Simulation summary

[r2SCAN] OsSiAsP in No. 62: density ρ = 8.21 g/cm^3, E_hull (compound itself excluded from the hull) = 77 meV/atom, cohesion energy = 5.09 eV/atom
[r2SCAN] MnFe3N4 in P-43m: density ρ = 5.32 g/cm^3, E_hull (compound itself excluded from the hull) = 43 meV/atom, cohesion energy = 4.76 eV/atom, total DOS at the Fermi energy = 0.32 per eV per atom
[r2SCAN+rVV10] K₂Ba₂Te₃ (potassium barium telluride) in No. 198: density ρ = 4.46 g/cm^3, E_hull (compound itself excluded from the hull) = 15 meV/atom, cohesion energy = 3.68 eV/atom
[r2SCAN+rVV10] PbSn3O8 in Cmmm: density ρ = 7.68 g/cm^3, E_hull (compound itself excluded from the hull) = 10 meV/atom, cohesion energy = 4.74 eV/atom
[r2SCAN+rVV10] HgGe₂₀Sb₃I₃ in No. 223: density ρ = 6.24 g/cm^3, E_hull (compound itself excluded from the hull) = 12 meV/atom, cohesion energy = 3.56 eV/atom
[r2SCAN+rVV10] Bi12MoSb11Te36 in P1: density ρ = 7.00 g/cm^3, E_hull (compound itself excluded from the hull) = 16 meV/atom, cohesion energy = 2.82 eV/atom, total DOS at the Fermi energy = 0.00 per eV per atom
[r2SCAN] intermetallic ScCuSn in No. 186: density ρ = 6.59 g/cm^3, E_hull (compound itself excluded from the hull) = 18 meV/atom, cohesion energy = 4.32 eV/atom, total DOS at the Fermi energy = 0.15 per eV per atom
[r2SCAN+rVV10] NaLiCdTe₂ (sodium lithium cadmium telluride) in No. 36: density ρ = 4.81 g/cm^3, E_hull (compound itself excluded from the hull) = 37 meV/atom, cohesion energy = 2.70 eV/atom